Computed values

Within rev-vdW-DF2, monoclinic HfTaTe4 (P2/m, No. 10) is found to have a formation energy of -0.54 eV per atom. Within WC, Ta4WZr2C7 (Cm) (remark: doubtful: it includes the strain energy of another functional's geometry) is found to have a formation energy of -0.72 eV per atom. orthorhombic PrMnCo (Ima2, No. 46) was studied in MACE-MPA-0 (machine-learned potential) (remark: doubtful: it relaxed to a cell whose proportions differ from the given one's by over 8%), where its formation energy equals 0.03 eV per atom. rhombohedral LuLiH2F2 (R3m, No. 160) was studied in SevenNet-l3i5+D3(BJ) (machine-learned potential), where its formation energy equals -1.95 eV per atom. Within SevenNet-l3i5 (machine-learned potential), tetragonal RuCo7 (P4/mmm, No. 123) is found to have a formation energy of 0.05 eV per atom. AlB2N2P (P3m1) was studied in MACE-MPA-0 (machine-learned potential), where its formation energy equals -0.61 eV per atom. Within SCAN, hexagonal In2GaAlO6 (P-6m2, No. 187) (remark: doubtful: it includes the strain energy of another functional's geometry) is found to have a formation energy of -2.30 eV per atom. Within LDA, delta-NbN is found to have a formation energy of -1.42 eV per atom. As measured, NbN (ε, hexagonal, P63/mmc) has a formation enthalpy of -234 kJ/mol.